carbon (Fd$\bar{3}$m), substitutional B on the C site at the 90° Shockley partial dislocation, Burgers vector 1/6⟨112⟩, line along ⟨110⟩, glide plane (111), core structure: glide set, with the double-period reconstruction, one defect per 10.1 Å of line; r2SCAN (remark: not checked against measurements); (0/-1) transition level above the bulk valence band maximum for the defect at the dislocation core 0.09 eV
the reaction Al(CH3)3F* → Al(CH3)2F* + CH3* on Al-terminated RuAl(100); rev-vdW-DF2 (remark: this method missed its lab check; the saddle has no imaginary mode on a rigid slab); energy barrier for the surface reaction from the adsorbed initial state 0.09 eV
indium monophosphide, Ni interstitial (Ni$_\text{i}$); DD-RSH-CAM (remark: a lower state may be missing; unreliable, as a larger cell changes the relaxation energy greatly; this method missed its lab check on levels); mean phonon energy E$_{ph}$ for capture of an electron by the +2 charge state 26 meV
α-quartz silicon(IV) oxide (P3$_2$21), Mg–N defect pair (Mg$_\text{Si}$–N$_\text{O}$), charge -1, spin 1, about C1 symmetry, nucleus: Mg with 3 O at 1.84 to 1.86 Å and 1 N at 2.12 Å, part of the defect, 2.12 Å from the atom with the most spin; HSE06 (remark: the isotropic part lacks core polarization); ²⁵Mg HFC principal component A$_{ii}$ (smallest in magnitude) 0.61 MHz; principal value of A(²⁵Mg) with the second-largest magnitude 1.80 MHz; ²⁵Mg HFC principal component A$_{ii}$ (largest in magnitude) 1.84 MHz
gas-phase formation of BBr$_2$Cl and HBr from BBr$_3$ and HCl by protonolysis; CCSD(T)//ωB97X-D3(BJ) (remark: the same calculation in ωB97M-V missed its lab check on activation energies; its basis overbinds saddles with such heavy atoms, so the barrier is probably too low); ΔH‡ (298 K, singlet path, vs. separated reactants) 88.0 kJ/mol
gaseous hfac, name: the neutral radical of the hexafluoroacetylacetonato ligand; B2GP-PLYP-D3(BJ)//ωB97X-D3(BJ); adiabatic electron affinity 4.17 eV
Mn segregated at the Σ9 (114)[1$\bar{1}$0] symmetric tilt grain boundary in fcc Rh, most stable site, one solute atom per 1.23 nm²; r2SCAN; d$_{min}$(Mn-Rh) at the Mn solute 2.67 Å; net atomic charge of the Mn solute (Bader) 0.93 e; local magnetic moment of the Mn solute from Hirshfeld analysis 3.99 Bohr magnetons; volume of the Voronoi polyhedron around the Mn solute 15.3 Å³
elementary step CHC(O)CHCO* + O* → CC(O)CHCO* + OH* on Ru(10$\bar{1}$1); r2SCAN+rVV10//rev-vdW-DF2 (remark: not checked against measurements); reaction energy with each species adsorbed separately 0.09 eV
In-Ga-Zn oxide (amorphous, 1:3:6 metal atomic ratio), O atom (of a hydroxyl; neighbours Zn at 1.97 Å (which has 4 O), In at 2.14 Å (5 O); H at 0.970 Å; 0.97 Å from the defect) at interstitial H (charge +1; as a hydroxyl; nearest metals Zn at 2.5 Å, Zn at 2.5 Å, In at 2.7 Å, Ga at 2.9 Å and Zn at 3.0 Å), 1 eV broadening, energy scale calibrated to ZnO's measured peak; r2SCAN with half a core hole (remark: such values missed their lab check; a learned potential made the glass; the structure isn't a minimum in HSE06); O K-edge onset energy (σ = 0.25 Mb) 533.40 eV; center of gravity of the O K-edge absorption from 528 to 548 eV 539.72 eV; energy of the 1st of 2 peaks in the oxygen K-edge X-ray absorption spectrum 536.2 eV; O K-edge photoabsorption peak location (no. 2 of 2) 538.9 eV
bare alpha-Al$_2$O$_3$ (0001), C atom (bonded to H and 2 C; one of 3 alike) of intact adsorbed pyridine, coverage 0.73 per nm²; r2SCAN on r2SCAN+rVV10 geometries; ground-state q$_{Bader}$(C) 0.04 e; full span of initial-state C 1s XPS shifts within the set of like atoms (highest − lowest) 0.36 eV
the gas-phase protolysis RhF6 + N2H4 → Rh(NH2NH)F5 + HF; PW6B95-D3(BJ)//ωB97X-D3(BJ) (remark: the same calculation in ωB97M-V missed its lab check on transition metals' reaction enthalpies; a species has a lower, rearranged form; a species is a high-lying quartet, not what would really form); reaction enthalpy ΔH$_r$ (298 K) -300.7 kJ/mol
(10$\bar{1}$0)-oriented GaN with one Ga–NH$_2$ bond per surface Ga and one N–H bond per surface N, etch step *NH + HCl(g) → Cl (on 1 Ga) + *NH-H (HCl splitting its H-Cl bond), 0.99 nm² cell; transition-state theory on r2SCAN+rVV10 (remark: not checked against measurements; a barrierless path may exist; a higher saddle may lie on the way; the saddle covers only a later part of the step); log10(r/s⁻¹) for barrier crossing per vacant site from the gas at 1 Torr and 25 °C -18.1; log10(r/s⁻¹) for barrier crossing per vacant site from the gas at 1 Torr and 250 °C -9.4; log10(r/s⁻¹) for barrier crossing per vacant site from the gas at 1 Torr and 600 °C -4.7
bare Cu(111), surface Cu atom (bonded to H and 9 Cu; 0.1 Å above the adsorbate-free surface's top heavy atom) beside intact adsorbed SiHMe3, coverage 1.14 per nm²; PBEsol ΔSCF on r2SCAN+rVV10 geometries (remark: its lab check passed, but had no case like this); Cu 2p3/2 binding energy (referenced to the Fermi level, calibrated to one measured line) 932.82 eV; Cu 2p3/2 core-level shift with respect to the substrate line 0.01 eV
amorphous InGaZnO4 of low density (4.75 g/cm³), In atom (with a share of the trapped electrons; neighbours O at 2.01, 2.19 and 2.31 Å; nearest metal In at 2.72 Å; 2.7 Å from the defect) at interstitial H (charge -1; as a hydroxyl; nearest metals Zn at 2.6 Å, Zn at 2.6 Å, In at 2.7 Å, Ga at 2.8 Å and Ga at 3.1 Å); r2SCAN (remark: a learned potential made the glass; metals trap two of the electrons, and in HSE06 such forms are almost never as stable as charge +1); change in atomic-sphere s occupancy Δn$_s$ (same atom, with the defect minus without) 0.15
a 4-atom Ir cluster on bare β-Mo2N(001), lowest heaped or upright form; PBEsol; minimum intra-cluster Ir-Ir bond length 2.46 Å; shortest bond length to surface N 1.95 Å; total Bader charge of the cluster -1.58 e; total Hirshfeld spin moment of the cluster 0.0 Bohr magnetons; energy to detach the cluster from the support with its shape held frozen (positive if bound) 14.63 eV
SiHN(C(CH3)(NCH(CH3)2))(CH(CH3)2) adsorbed on Ni/Si-terminated NiSi(111); r2SCAN+rVV10//rev-vdW-DF2 (remark: the same calculation in rev-vdW-DF2 missed its lab check; the surface itself rearranges); ΔE$_f$ [CH$_4$(g)/NH$_3$(g)/SiH$_4$(g)/H$_2$(g) reference] 4.90 eV
12.5% Ce-substituted polar orthorhombic HfO$_2$ (Pca21) with layer-by-layer dopant filling of adjacent cation planes normal to a, stress-free, Hf28Ce4O64 cell, lowest unconstrained path found for polarization reversal in 32 formula units; HSE06 on r2SCAN+rVV10 geometries; computed energy gap (at the transition state) 3.69 eV
boron nitride (F$\bar{4}$3m), substitutional Si on the B site at the (111) intrinsic stacking fault, charge +1; HSE06 on r2SCAN geometries (remark: not checked against measurements); dopant segregation energy at the site closest to the fault plane, taken from the side of the polar fault with the lower dopant energy, negative values meaning segregation is favored -0.158 eV
gas-phase CrO$_2$Cl(NH$_2$) fragmentation yielding CrO$_2$Cl and NH$_2$; CCSD(T)//ωB97X-D3(BJ) (remark: not checked against measurements; some of this molecule's thresholds have a large triples correction; spin-contaminated); bond dissociation energy at 0 K 3.44 eV
isolated Mo adatom at an Sb-alloyed close-packed step edge on Mo(110) (Sb in alternate edge sites); PBEsol (remark: the adatom is metastable, as it's lower once it enters or rearranges the surface; the added element's arrangement is assumed); energy at the lower step edge relative to the terrace -0.383 eV
monoclinic HfO2 (P21/c), interstitial O next to interstitial O, charge -2, atom: O with 3 Hf at 2.06 to 2.28 Å and 4 O at 2.39 to 2.61 Å, 2.4 Å from the defect; HSE06 ΔSCF on r2SCAN geometries (remark: such values missed their lab check); O 1s core-level shift relative to the same site in the perfect crystal -1.06 eV; O 1s core-level binding energy shift relative to the average over O sites in the perfect crystal -1.32 eV
gaseous trimethoxoaluminium (Al(OMe)3), Al atom (bonded to 3 O), isolated molecule; r2SCAN ΔSCF on r2SCAN+rVV10 geometries (remark: its lab check passed, but lacked some of these elements; its calibration, in a metal, may not carry over); aluminum 2p3/2 ionisation energy referred to the vacuum level and calibrated against one measured line 80.25 eV
reaction 2 NiCp2(g) + 1/2 Si2Cl6(g) + 7/2 H2(g) → Ni2Si(s) + 4 CpH(g) + 3 HCl(g); CCSD(T) with measured sublimation enthalpies and rev-vdW-DF2's formation energy of the solid; ΔH$_r$ at 298 K 0.14 eV
gas-phase reaction Zn(C2H5)(acac) → ZnH(acac) + C2H4, acac: acetylacetonate; transition-state theory on PBE0-D3(BJ) with Lindemann falloff (remark: the same calculation in ωB97M-V missed its lab check on main-group rates); log10 of the rate constant in s⁻¹ at 300 °C in 100 Pa of N$_2$ -5.6